Calculated properties

crystal; space group; system; method; remark; result
hexagonal Ta4CaO11; P6_322, #182; neutral point defect V_Ca, Ca-rich chemical potentials; DFT (r2SCAN); -; formation enthalpy 11.33 eV
monoclinic HfO2; -; N_O–Sr_Hf pair; hybrid DFT (HSE06); "N_O–Sr_Hf(0) has rearranged away from the named sites; the host may rearrange around N_O–Sr_Hf(0)"; "charge-state transition level (2+/0) referenced to the VBM 1.91 eV; charge-state transition level (2+/0) under the CBM 3.78 eV; charge-state transition level (0/−) referenced to the VBM 2.22 eV; charge-state transition level (0/−) under the CBM 3.46 eV"
Pr5B2C5; P4/ncc; (001) surface, ending in Pr4C over 4 C; DFT (r2SCAN); -; "outward displacement of the outermost Pr atoms relative to the slab centre 0.21 Å; outward displacement of the outermost C atoms relative to the slab centre 0.01 Å"
GdHBrCl; P-3m1; -; r2SCAN+rVV10; -; V/N 21.3 Å3/atom
Ge(TeO3)2; P21/c; Al on Ge's site, in the growth that favours it most; r2SCAN with HSE06 band edges; -; "formation energy at the VBM for charge state 0 1.59 eV; formation energy at the VBM for charge state -1 2.91 eV"
monoclinic SnHgCu2Se3S; Cm, #8; point defect Er_Hg, optimal growth conditions for forming the defect; r2SCAN with HSE06 band edges; -; formation energy for E_F in the middle of the band gap 1.08 eV
rhombohedral Ca8SrAs6; R-3, #148; point defect Li_Ca, Wyckoff position 18f (0.0, 0.34, 0.78), at the chemical potential limit most favorable to the defect; r2SCAN+rVV10 with HSE06 band edges; -; "formation energy at the VBM for charge state +1 2.24 eV; formation energy at the VBM for charge state 0 1.49 eV; formation energy at the VBM for charge state -1 1.53 eV"
FeNbSb half-Heusler(111) surface; -; outermost layer Sb, subsurface Fe, from the bulk band edges; hybrid DFT (HSE06); -; conduction band minimum below the vacuum level 3.92 eV
monoclinic InAuS; P2_1/c, #14; point defect In_S; hybrid DFT (HSE06); further charges may be stable; "charge-state transition level (0/−) referenced to the VBM 1.08 eV; charge-state transition level (0/−) under the CBM 0.30 eV"
scheelite-type LuVO4; I41/a; (101) surface, ending in Lu over O; DFT (r2SCAN); -; outward displacement of the outermost Lu atoms relative to the slab centre -0.35 Å
cubic GaIn3Sb4(110) surface; P-43m, #215; outermost layer InGaSb2, subsurface Sb, from the bulk band edges; hybrid DFT (HSE06); -; conduction band minimum below the vacuum level 4.45 eV
BaSi2O5; Pnma; K on Ba's site; DD-RSH-CAM; further charges may be stable; "charge-state transition level (0/−) referenced to the VBM 2.83 eV; charge-state transition level (0/−) under the CBM 6.31 eV"